Ge-I, substitutional Au dopant (Au(Ge)), at the measured lattice, charge 0, spin 1/2, about Cs symmetry, nucleus: Ge with 4 Ge at 2.43 to 2.46 Å, 4.73 Å from the atom with the most spin, mean of 2 alike | PBEsol on HSE06 geometries (remark: sensitive to the k-mesh; rough, as it's sensitive to the k-mesh; the isotropic part lacks core polarization) | isotropic ⁷³Ge hyperfine coupling a: -4.87 MHz | axial ⁷³Ge hyperfine coupling b (A∥ = a + 2b): -0.93 MHz
argutite (GeO2), Au substitutional on Ge (Au(Ge)), charge 0, spin 1/2, about C2h symmetry, nucleus: Ge with 6 O at 1.86 to 1.91 Å, 3.47 Å from the atom with the most spin, mean of 4 alike | DD-PBE0 on HSE06 geometries (remark: the isotropic part lacks core polarization) | isotropic ⁷³Ge hyperfine coupling a: -1.43 MHz | axial ⁷³Ge hyperfine coupling b (A∥ = a + 2b): -0.14 MHz